DFT results

In experiments on SrSnO3 (Pnma), the density is 6.434 g/cm³ (perovskite, from unit-cell volume).
Q: What does r2SCAN give for orthorhombic strontium tin oxide (Pnma, orthorhombic)?
A: The ρ is 6.37 g/cm³, the energy above the lowest-energy combination of other phases is -39 meV/atom and the cohesive energy (E<sub>coh</sub>) is 5.20 eV atom⁻¹.

Task: estimate the r2SCAN+U result for BaCo(PO<sub>4</sub>)F (P2<sub>1</sub>2<sub>1</sub>2<sub>1</sub>, orthorhombic).
Answer: ρ 4.87 g/cm³ and energy above the lowest-energy combination of other phases -12 meV/atom

Q: What does r2SCAN give for Rb<sub>2</sub>BaO<sub>2</sub> (P2<sub>1</sub>/c, monoclinic)?
A: The ρ is 4.37 g/cm³, the energy above the lowest-energy combination of other phases is 21 meV/atom and the cohesive energy (E<sub>coh</sub>) is 3.56 eV atom⁻¹.

Experiment gives FeTi2S4 (C2/m) a density of 3.95 g/cm³ (heideite).
Q: What does r2SCAN give for Cr3S4-type FeTi<sub>2</sub>S<sub>4</sub>?
A: The ρ is 3.92 g/cm³, the energy above the lowest-energy combination of other phases is 2 meV/atom, the cohesive energy (E<sub>coh</sub>) is 5.02 eV atom⁻¹ and the DOS at the Fermi level is 0.39 per eV per atom.

Task: estimate the r2SCAN+rVV10 result for RuIn3 (P42/mnm).
Answer: ρ 8.33 g/cm³, energy above the lowest-energy combination of other phases -217 meV/atom and cohesive energy (E<sub>coh</sub>) 3.89 eV atom⁻¹

Task: estimate the r2SCAN result for CaLaGe<sub>2</sub> (Amm2, orthorhombic).
Answer: ρ 5.21 g/cm³, energy above the lowest-energy combination of other phases 44 meV/atom, cohesive energy (E<sub>coh</sub>) 4.27 eV atom⁻¹ and DOS at the Fermi level 0.65 per eV per atom

Q: What does r2SCAN+rVV10 give for neodymium diantimonide (NdSb<sub>2</sub>) (Cmce, orthorhombic)?
A: The ρ is 7.34 g/cm³, the energy above the lowest-energy combination of other phases is 2 meV/atom and the DOS at the Fermi level is 0.25 per eV per atom.

Q: What does r2SCAN give for Ti<sub>7</sub>W<sub>8</sub> (P4<sub>2</sub>/mnm, tetragonal)?
A: The ρ is 12.19 g/cm³, the energy above the lowest-energy combination of other phases is 110 meV/atom, the cohesive energy (E<sub>coh</sub>) is 6.38 eV atom⁻¹ and the DOS at the Fermi level is 0.81 per eV per atom.